InNi2Y2 (Cmmm, orthorhombic)
functional: r2SCAN
phonon contribution to the Helmholtz free energy (T = 50 K): 24 meV atom⁻¹
phonon contribution to the Helmholtz free energy (T = 100 K): 19 meV atom⁻¹
phonon contribution to the Helmholtz free energy (T = 200 K): -4 meV atom⁻¹
phonon contribution to the Helmholtz free energy (T = 298 K): -39 meV atom⁻¹
phonon contribution to the Helmholtz free energy (T = 600 K): -189 meV atom⁻¹
phonon contribution to the Helmholtz free energy (T = 1000 K): -447 meV atom⁻¹

TiZn2O4 (Imma, orthorhombic)
functional: r2SCAN+SOC
carrier concentration n = p in the undoped material at 900 K: 2e+15 cm⁻³

stannite-type ZnCu2GeSe4, p-type transport
functional: r2SCAN+SOC
remark: The undoped crystal's own electrons and holes change the coefficient by 10 μV/K or more up to 10¹⁹ per cm³ at 300 K, up to 10²⁰ at 600 K and up to 10²⁰ at 900 K, and the second set's often at heavier doping and lower temperature too. Those values, of which some even have their sign reversed, hang on the gap, and on giving electrons and holes the same relaxation time. r2SCAN usually makes a gap too narrow. HSE06 gives these bands a gap of 0.73 eV
max. power factor/τ (T = 300 K): 12 ×10¹⁰ W/(m K² s)
max. power factor/τ (T = 600 K): 41 ×10¹⁰ W/(m K² s)
max. power factor/τ (T = 900 K): 72 ×10¹⁰ W/(m K² s)

berlinite (AlPO4) (P3121, trigonal), n-type conduction
functional: r2SCAN+SOC
Seebeck coefficient at 900 K and a carrier concentration of 1e+18 cm⁻³: -549 μV K⁻¹
Seebeck coefficient at 900 K and a carrier concentration of 1e+19 cm⁻³: -352 μV K⁻¹
Seebeck coefficient at 900 K and a carrier concentration of 1e+20 cm⁻³: -168 μV K⁻¹

RhPS4 (P-1, triclinic)
functional: r2SCAN+SOC
remark: The undoped crystal's own electrons and holes change the coefficient by 10 μV/K or more up to 10¹⁸ per cm³ at 900 K, and the second set's often at heavier doping and lower temperature too. Those values hang on the gap, and on giving electrons and holes the same relaxation time. r2SCAN usually makes a gap too narrow. HSE06 gives these bands a gap of 2.11 eV
intrinsic electrical conductivity in the most conductive direction divided by the relaxation time at 900 K: 0.0076 ×10¹⁸ per Ω m s
relaxation-time-normalized conductivity at 900 K (undoped, second-highest principal value): 0.0030 ×10¹⁸ per Ω m s
lowest principal conductivity over scattering time at 900 K without doping: 0.0014 ×10¹⁸ per Ω m s

C12H12Br2CdN2O2 (P-1, triclinic), p-type transport
functional: HSE06+SOC
remark: The holes are so heavy that they may hop rather than move in bands, which the calculation assumes
Seebeck coefficient at 900 K and a carrier concentration of 1e+18 cm⁻³: 778 μV K⁻¹
Seebeck coefficient at 900 K and a carrier concentration of 1e+19 cm⁻³: 580 μV K⁻¹
Seebeck coefficient at 900 K and a carrier concentration of 1e+20 cm⁻³: 381 μV K⁻¹
Seebeck coefficient at 900 K and a carrier concentration of 1e+21 cm⁻³: 178 μV K⁻¹

IrSnS (P21/c, monoclinic), n-type conduction
functional: r2SCAN+SOC
remark: The undoped crystal's own electrons and holes change the coefficient by 10 μV/K or more up to 10¹⁹ per cm³ at 600 K and up to 10²⁰ at 900 K, and the second set's often at heavier doping and lower temperature too. Those values, of which some even have their sign reversed, hang on the gap, and on giving electrons and holes the same relaxation time. r2SCAN usually makes a gap too narrow. HSE06 gives these bands a gap of 0.70 eV
max. power factor/τ (T = 300 K): 11 ×10¹⁰ W/(m K² s)
max. power factor/τ (T = 600 K): 32 ×10¹⁰ W/(m K² s)
max. power factor/τ (T = 900 K): 50 ×10¹⁰ W/(m K² s)

Chevrel-phase Mo3Se4, at T = 300 K
functional: r2SCAN
cutoff frequency for 50% of the phonon heat transport: 30 cm-1
cutoff frequency for 90% of the phonon heat transport: 61 cm-1

MnF3 (C2/c, monoclinic), at T = 300 K
functional: r2SCAN+U
cutoff frequency for 50% of the phonon heat transport: 78 cm-1
cutoff frequency for 90% of the phonon heat transport: 266 cm-1

ZrSe2S (P21/m, monoclinic), at T = 300 K
functional: r2SCAN+rVV10
cutoff frequency for 50% of the phonon heat transport: 46 cm-1
cutoff frequency for 90% of the phonon heat transport: 110 cm-1

MgBi2Se4 (R-3m, rhombohedral)
functional: r2SCAN+SOC
remark: The undoped crystal's own electrons and holes change the coefficient by 10 μV/K or more up to 10¹⁸ per cm³ at 600 K and up to 10¹⁹ at 900 K, and the second set's often at heavier doping and lower temperature too. Those values, of which some even have their sign reversed, hang on the gap, and on giving electrons and holes the same relaxation time. r2SCAN usually makes a gap too narrow. HSE06 gives these bands a gap of 0.51 eV
carrier concentration n = p in the undoped material at room temperature: 2.2e+15 cm⁻³
carrier concentration n = p in the undoped material at 600 K: 3.4e+17 cm⁻³
carrier concentration n = p in the undoped material at 900 K: 2.8e+18 cm⁻³

CrInFeF6 (C2, monoclinic)
functional: r2SCAN+U
remark: has imaginary modes; without LO-TO splitting
ω_max(Γ): 511 cm-1

CuNd2BaO5 (P4/mbm, tetragonal)
functional: r2SCAN
dNN(Cu–O): 1.93 Å
dNN(Nd–O): 2.34 Å
dNN(Ba–O): 2.91 Å

enargite-type Cu3SbS4
functional: r2SCAN+SOC
remark: The undoped crystal's own electrons and holes change the coefficient by 10 μV/K or more up to 10²⁰ per cm³ at 300 K, up to 10²⁰ at 600 K and up to 10²¹ at 900 K, and the second set's often at heavier doping and lower temperature too. Those values, of which some even have their sign reversed, hang on the gap, and on giving electrons and holes the same relaxation time. r2SCAN usually makes a gap too narrow. HSE06 gives these bands a gap of 0.49 eV
carrier concentration n = p in the undoped material at room temperature: 1.2e+19 cm⁻³
carrier concentration n = p in the undoped material at 600 K: 7.6e+19 cm⁻³
carrier concentration n = p in the undoped material at 900 K: 2e+20 cm⁻³

Hg4Te2SeS (I-42m)
functional: r2SCAN+rVV10
remark: has imaginary modes; without LO-TO splitting
ω_max(Γ): 237 cm-1

Cu2Y2Te (P-6m2, hexagonal)
functional: PBEsol+SOC
ħΩ_p: 3.3 eV
Fermi velocity vF (rms): 0.37 ×10⁶ m/s
D(EF) including both spins: 0.69 per eV per atom
electron-phonon coupling strength: 0.39
electron-phonon coupling parameter for transport: 0.42
phonon energy ħω where cumulative λtr(ω) reaches λtr/2: 12 meV